First-principles data

r2SCAN meta-GGA predicts that CaAl2O4 [Pna2_1] has a calculated bandgap of 5.2 eV.